DFT results

1. SiO<sub>2</sub> on (001) silicon, Si dangling bond (backed by three Si, a centre of the Pb family) near the interface, 1.0 Å into the Si from interface 1: DFT-HSE06 (remark: one site in one model; this method missed its lab check) one third of the trace of the 29Si hyperfine tensor A, atom with the most spin, charge state 0 -247.6 MHz
2. an N vacancy near the interface of Si3N4 on Si(001), 0.2 Å into the amorphous Si3N4 from interface 2, at a site bonded to 3 Si: DFT-HSE06 (remark: one site in one model; this method missed its lab check) one third of the trace of the 29Si hyperfine tensor A, atom with the most spin, charge state 0 -301.8 MHz